Compound; Space group; Functional; Remark; ΔEf [eV/atom]
In3GaAs2Sb2; Cm; WC; -; -0.1
PtCu3Sn4; P2/m, #10; PET-OMat-S (machine-learned potential); -; -0.2
FeCoB2; Pmn21, #31; r²SCAN+rVV10; doubtful: it includes the strain energy of another functional's geometry; -0.3
Si5C4Ge; R3m; r²SCAN+rVV10; doubtful: it includes the strain energy of another functional's geometry; 0.0